{"compound": "orthorhombic CuGaHg2MgTe5", "space_group": "C222_1", "system": "temperature: 300", "method": "Boltzmann equation in r²SCAN+rVV10", "average κL at 300 K (BTE, r2SCAN) [W/(m·K)]": 0.77, "smallest principal value of the lattice thermal conductivity tensor at 300 K from the Boltzmann transport equation with r²SCAN [W/(m·K)]": 0.55, "κL anisotropy (max/min) at 300 K from the r²SCAN phonon BTE": 1.72, "average frequency-normalised phonon broadening at 300 K from r2SCAN including dispersion interactions [%]": 3.7, "off-diagonal share of the lattice thermal conductivity at 300 K from r2SCAN Boltzmann transport [%]": 14.96}
{"compound": "MgSi2As2Br2", "space_group": "R-3m", "system": "temperature: 300", "method": "Boltzmann equation in r²SCAN+rVV10", "average κL at 300 K (BTE, r2SCAN) [W/(m·K)]": 19.66, "smallest principal value of the lattice thermal conductivity tensor at 300 K from the Boltzmann transport equation with r²SCAN [W/(m·K)]": 0.91, "ratio of the largest to the smallest principal lattice thermal conductivity at 300 K in r2SCAN with van der Waals interactions": 32.0, "average frequency-normalised phonon broadening at 300 K from r2SCAN including dispersion interactions [%]": 1.0, "off-diagonal share of the lattice thermal conductivity at 300 K from r2SCAN Boltzmann transport [%]": 0.00}
{"compound": "Lu2Y2C3", "space_group": "I213", "system": "temperature: 300", "method": "Boltzmann equation in r²SCAN", "average κL at 300 K (BTE, r2SCAN) [W/(m·K)]": 3.24, "smallest principal value of the lattice thermal conductivity tensor at 300 K from the Boltzmann transport equation with r²SCAN [W/(m·K)]": 3.24, "κL anisotropy (max/min) at 300 K from the r²SCAN phonon BTE": 1.00, "mean ratio of phonon line width to phonon frequency at 300 K (DFT-BTE, r2SCAN) [%]": 2.08, "off-diagonal share of the lattice thermal conductivity at 300 K from r2SCAN Boltzmann transport [%]": 10.75}
{"compound": "PbPd3O8", "space_group": "Pm", "system": "temperature: 300", "method": "Boltzmann equation in r²SCAN", "average κL at 300 K (BTE, r2SCAN) [W/(m·K)]": 17.90, "r2SCAN phonon thermal conductivity κph in the direction of poorest heat conduction at 300 K [W/(m·K)]": 1.41, "κL,max/κL,min (r2SCAN, 300 K)": 30.2, "mean relative phonon linewidth at 300 K (r2SCAN) [%]": 0.7, "off-diagonal share of the lattice thermal conductivity at 300 K from r2SCAN Boltzmann transport [%]": 1.78}
{"compound": "cubic As2SrTh", "space_group": "Fd-3m", "system": "temperature: 300, grain: 50", "method": "Boltzmann equation in r²SCAN+rVV10", "average κL at 300 K (BTE, r2SCAN) [W/(m·K)]": 6.65, "smallest principal value of the lattice thermal conductivity tensor at 300 K from the Boltzmann transport equation with r²SCAN [W/(m·K)]": 6.65, "κL anisotropy (max/min) at 300 K from the r²SCAN phonon BTE": 1.00, "mean ratio of phonon line width to phonon frequency at 300 K (DFT-BTE, r2SCAN) [%]": 0.52, "off-diagonal share of the lattice thermal conductivity at 300 K from r2SCAN Boltzmann transport [%]": 2.39, "orientationally averaged lattice contribution to the thermal conductivity for a crystallite size of 50 nm at 300 K (vdW-corrected r2SCAN) [W/(m·K)]": 2.8}
{"compound": "orthorhombic Ge4Se", "space_group": "Immm", "system": "temperature: 300", "method": "Boltzmann equation in r²SCAN", "remark": "without scattering by electrons", "average κL at 300 K (BTE, r2SCAN) [W/(m·K)]": 10.17, "r2SCAN phonon thermal conductivity κph in the direction of poorest heat conduction at 300 K [W/(m·K)]": 4.81, "κL,max/κL,min (r2SCAN, 300 K)": 3.5}
{"compound": "tetragonal AgAl2CuTe4", "space_group": "I-42m", "system": "temperature: 300", "method": "Boltzmann equation in r²SCAN", "average κL at 300 K (BTE, r2SCAN) [W/(m·K)]": 3.78, "smallest principal value of the lattice thermal conductivity tensor at 300 K from the Boltzmann transport equation with r²SCAN [W/(m·K)]": 3.01, "κL anisotropy (max/min) at 300 K from the r²SCAN phonon BTE": 1.38, "mean ratio of phonon line width to phonon frequency at 300 K (DFT-BTE, r2SCAN) [%]": 1.70, "off-diagonal share of the lattice thermal conductivity at 300 K from r2SCAN Boltzmann transport [%]": 2.00}
{"compound": "rhombohedral BiGaGe2Te6", "space_group": "R3", "system": "temperature: 300", "method": "Boltzmann equation in r²SCAN+rVV10", "average κL at 300 K (BTE, r2SCAN) [W/(m·K)]": 1.15, "smallest principal value of the lattice thermal conductivity tensor at 300 K from the Boltzmann transport equation with r²SCAN [W/(m·K)]": 0.53, "κL anisotropy (max/min) at 300 K from the r²SCAN phonon BTE": 2.75, "mean ratio of phonon line width to phonon frequency at 300 K (DFT-BTE, r2SCAN) [%]": 4.20, "off-diagonal share of the lattice thermal conductivity at 300 K from r2SCAN Boltzmann transport [%]": 10.00}